When a chromium interstitial defect in ordered Ga0.875Al0.125As in F-43m, No. 216 (chemically ordered alloy) is calculated with DD-RSH-CAM (remark: a lower state may be missing; spin-orbit coupling matters here, and is left out; less sure for a partly filled d or f shell; a charge may not be stable; this method missed its lab check), the charge-state transition level (+1/+2) referenced to the VBM is 0.14 eV and the charge-state transition level (+1/+2) under the CBM is 1.57 eV. We ran ωB97M-V//ωB97X-D3(BJ) on the abstraction WF6(g) + GeH3(g) → WF5(g) + GeH3F(g) and found that its Eckart tunnelling factor κ at 100 °C for the highest TS is 1.2, its Eckart tunnelling factor κ at 200 °C for the highest TS is 1.1, its Eckart tunnelling factor κ at 300 °C for the highest TS is 1.1 and its Eckart tunnelling factor κ at 400 °C for the highest TS is 1. When the elementary step RuCl2(CO)3* → RuCl2(CO)2* + CO* on Ru(0001) at an B precoverage of 23.6 nm⁻² (surface cell area 1.02 nm²) is calculated with RPBE//rev-vdW-DF2 (remark: the layer has a lower arrangement that the search missed; the barrier may be too high, as the path starts above the reactants' lowest state; the saddle has no imaginary mode on a rigid slab; the search may have missed a lower arrangement of the layer; a lower path, on which other bonds change too, may exist), the saddle-point energy with respect to the gaseous reactant is -0.30 eV and the transition-state destabilization relative to the clean surface, both energies referenced to the gas (positive = less stable) is 2.20 eV. We ran TASK on r2SCAN geometries on titanium-doped 4H-SiC (P6_3mc) containing 3.0×10²¹ cm⁻³ of substitutional Ti_C (6.25% of that sublattice) (periodically repeated neutral dopants, k site coordinated by 4 Si, r2SCAN lattice constants of the pristine host, site symmetry m, no SOC) (remark: not checked against measurements; the structure may be peculiar to so small a cell; the conduction band edge is ill-defined) and found that its dopant-induced shift of the lowest CBM sublevel is -1.331 eV, its spectral weight of the lowest level formed by splitting of the conduction band edge Ec is 10 %, its ΔEC on doping, 2nd-lowest sublevel of the split edge is -0.218 eV, its CB-edge spectral weight in the 2nd-lowest split level is 21 %, its energy shift due to doping of the third-lowest-lying level of the split conduction band bottom is -0.060 eV and its spectral weight of level 3 (third-lowest in energy) of the split conduction band edge is 17 %. When an In atom (bonded to 6 O; 2.80 Å from the defect) at interstitial H (charge +1; as a hydroxyl; nearest metals Ga at 2.5 Å, Ga at 2.6 Å, Ga at 2.6 Å, Zn at 2.7 Å and In at 2.8 Å) in non-crystalline In–Ga–Zn oxide with [In]:[Ga]:[Zn] = 2:3:1 is calculated with r2SCAN meta-GGA (remark: such values missed their lab check, which had only other elements; a learned potential made the glass), the ¹¹⁵In nuclear quadrupole coupling constant (C_Q) is 251 MHz and the η (EFG) is 0.28. When the reaction Al(CH3CH(CH2)CH3)2F* → Al(CH3CH(CH2)CH3)F* + CH3CH(CH2)CH3* on Al-terminated D023-ZrAl3(110) is calculated with harmonic transition-state theory on r2SCAN+rVV10//rev-vdW-DF2 (remark: the same calculation in rev-vdW-DF2 missed its lab check on barriers), the log10 of the rate constant of the forward reaction in s⁻¹ at 200 °C is 12.1, the log10 of the rate constant of the forward reaction in s⁻¹ at 300 °C is 12.2, the log10 of the rate constant of the forward reaction in s⁻¹ at 400 °C is 12.2, the log10 of the reverse rate constant in s⁻¹ at 300 °C, per site at unit coverages is 11.0 and the log10 of the fraction of gas-phase collisions with the surface that lead to reaction at 300 °C is 0.0. When the complex formed by titanium substituting for magnesium and a hydrogen interstitial defect in B1 MgO (charge -1, spin 1, about C3v symmetry, nucleus: Ti with 1 H at 1.69 Å and 6 O at 2.23 to 2.25 Å, part of the defect and with the most spin) is calculated with r2SCAN on HSE06 geometries, the site spin magnetisation (Voronoi-cell integration) is 1.616 electrons. When hydrogen substituting for phosphorus in ordered Ga0.25Al0.75P in P-43m, No. 215 (chemically ordered alloy) is calculated with HSE06 hybrid DFT, the d_min(H–Al), q = +2 is 1.90 Å, the off-center displacement of H (charge state +2) is 0.85 Å, the d_min(H–Al), q = 0 is 1.80 Å, the off-center displacement of H (charge state 0) is 1.28 Å, the d_min(H–Al), q = -1 is 1.70 Å and the off-center displacement of H (charge state -1) is 1.27 Å. When Ar on Ru's site near Ru on Al's site in RuAl in Pm-3m, No. 221 is calculated with r2SCAN meta-GGA (remark: it's magnetic in only some functionals), the point-defect relaxation volume from a 216-site supercell calculation is 13.8 Å3, the d_min(defect–Al) is 2.62 Å and the Bader net charge of the argon atom forming the defect is -0.27 e. We ran HSE06 hybrid DFT on an Al dangling bond (backed by three N) with added OH near the interface of Si3N4 on the polar faces of Al0.25Ga0.75N (0.7 Å into the Al0.25Ga0.75N from interface 1, the metal face, (0001), of Al0.25Ga0.75N against Si3N4) (remark: one site in one model; shallow levels aren't counted; a lower structure may be missing; its depth differs with its charge) and found that its stable charge state q for EF anywhere in the Al0.25Ga0.75N band gap is 0.00 e. When the complex formed by fluorine substituting for carbon and gallium substituting for silicon in 4H-SiC (4H polytype, charge +1, spin 1/2, on the hexagonal site of Si and the quasi-cubic site of C, about C1 symmetry, nucleus: Ga with 3 C at 1.94 to 1.95 Å, part of the defect, 3.44 Å from the atom with the most spin) is calculated with PBEsol on HSE06 geometries (remark: this charge is never the stable one; the isotropic part lacks core polarization), the A_iso(⁶⁹Ga) is 57.0 MHz and the b(⁶⁹Ga) (axial hf term, A∥ = a + 2b) is 22.0 MHz. When the first activated complex in the rupture of the Si-O bond of the SiO2 model cluster Si(OH)F2-OSiH3 by the F⁻ anion in aqueous medium (4 further explicit waters, etchant at 1 mol/L, associative path; at this point: Si-F forms) is calculated with B3LYP-D4/C-PCM (remark: the vibrations don't confirm a saddle), the d(Si–O) for the bond to the leaving group is 1.613 Å, the modulus of the imaginary frequency ωi is 19 1/cm, the length of the partially formed Si-F bond is 2.418 Å and the ∠(incoming group···central atom–leaving group) is 79 °.